[the learned potential PET-MAD (on structures that it relaxed and DFT didn't)] zinc gallate spinel, ion: Zn, by: vacancy: Em for Zn vacancy migration (ML potential) = 0.69 eV, MLIP migration energy for three-dimensional vacancy-mediated Zn diffusion = 0.69 eV